Computed values

HSE06 predicts that F on O's site next to a vacancy of O in hexagonal La2O3 (space group P-3m1) (charge -1, spin 1, on the O site with 6 La at a mean 2.73 Å and the O site with 4 La at a mean 2.39 Å, about Cs symmetry, nucleus: F with 6 La at 2.67 to 2.95 Å and 3 O at 2.96 to 3.06 Å, part of the defect, 4.91 Å from the atom with the most spin) (remark: in a test radical the isotropic part was over 25% off the all-electron value) has a principal ¹⁹F hyperfine value (smallest in size) of 30.1 MHz, a principal ¹⁹F hyperfine value (middle in size) of 32.2 MHz, a principal ¹⁹F hyperfine value (largest in size) of 48.7 MHz and a core-polarization part of the isotropic ¹⁹F hyperfine coupling of -2.67 MHz.

HSE06 gives a La–F defect pair (LaHf–FO) in baddeleyite-type HfO2 (charge -1, spin 1/2, on the O site with 3 Hf at a mean 2.08 Å, about C1 symmetry, nucleus: F with 2 Hf at 2.12 to 2.20 Å, 1 La at 2.34 Å and 1 O at 2.42 Å, part of the defect, 2.12 Å from the atom with the most spin) (remark: this charge is never the stable one; in a test radical the isotropic part was over 25% off the all-electron value) a principal ¹⁹F hyperfine value (smallest in size) of 6.27 MHz, a principal ¹⁹F hyperfine value (middle in size) of 7.70 MHz, a principal ¹⁹F hyperfine value (largest in size) of 25.7 MHz and a core-polarization part of the isotropic ¹⁹F hyperfine coupling of -2.21 MHz.

HSE06 gives a Mg–F defect pair (MgAl–FO) in α-Al2O3 (charge +1, spin 1/2, about C1 symmetry, nucleus: F with 2 Al at 1.88 to 2.06 Å and 1 Mg at 1.93 Å, part of the defect, 4.11 Å from the atom with the most spin) (remark: HSE06, which gave the structure, may spread the hole too far; in a test radical the isotropic part was over 25% off the all-electron value) a principal ¹⁹F hyperfine value (smallest in size) of -1.27 MHz, a principal ¹⁹F hyperfine value (middle in size) of -1.29 MHz, a principal ¹⁹F hyperfine value (largest in size) of 1.36 MHz and a core-polarization part of the isotropic ¹⁹F hyperfine coupling of 0.01 MHz.

HSE06 gives a Si–F defect pair (SiZr–FO) in monoclinic ZrO2 (charge 0, spin 1/2, on the O site with 4 Zr at a mean 2.21 Å, about C1 symmetry, nucleus: F with 3 Zr at 2.21 to 2.33 Å and 1 O at 2.48 Å, part of the defect, 2.76 Å from the atom with the most spin) (remark: this charge is never the stable one; in a test radical the isotropic part was over 25% off the all-electron value) a principal ¹⁹F hyperfine value (smallest in size) of 250 MHz, a principal ¹⁹F hyperfine value (middle in size) of 251 MHz, a principal ¹⁹F hyperfine value (largest in size) of 345 MHz and a core-polarization part of the isotropic ¹⁹F hyperfine coupling of -15.8 MHz.